Simulation summary

## PrAuAl [Pnma]
DFT-r2SCAN results
ρ (I ∥ a) at 300 K: 87 micro-ohm cm
resistivity ρb at T = 300 K: 69 micro-ohm cm
resistivity ρc at T = 300 K: 120 micro-ohm cm

## Ti4WIr3 [I4/mmm]
DFT-r2SCAN results
ρ (I ∥ a) at 300 K: 28 micro-ohm cm
resistivity ρc at T = 300 K: 51 micro-ohm cm

## SrAg2Ge2 [I4/mmm]
DFT-r2SCAN results
ρ (I ∥ a) at 300 K: 17 micro-ohm cm
resistivity ρc at T = 300 K: 9.4 micro-ohm cm

## Y2Cu2Te [P-6m2]
DFT-r2SCAN results
ρ (I ∥ a) at 300 K: 32 micro-ohm cm
resistivity ρc at T = 300 K: 270 micro-ohm cm

## HfTa2C3 [Immm]
DFT-r2SCAN results
ρ (I ∥ a) at 300 K: 17 micro-ohm cm
resistivity ρb at T = 300 K: 18 micro-ohm cm
resistivity ρc at T = 300 K: 20 micro-ohm cm

## Sc3Ni4Si4 [Immm]
DFT-r2SCAN results
ρ (I ∥ a) at 300 K: 23 micro-ohm cm
resistivity ρb at T = 300 K: 64 micro-ohm cm
resistivity ρc at T = 300 K: 36 micro-ohm cm

## BaTl2 [P63/mmc]
DFT-r2SCAN results
ρ (I ∥ a) at 300 K: 31 micro-ohm cm
resistivity ρc at T = 300 K: 80 micro-ohm cm

## Sc5Si3 [P63/mcm]
DFT-r2SCAN results
ρ (I ∥ a) at 300 K: 87 micro-ohm cm
resistivity ρc at T = 300 K: 110 micro-ohm cm
measured: resistivity = 143 μΩ cm (293 K)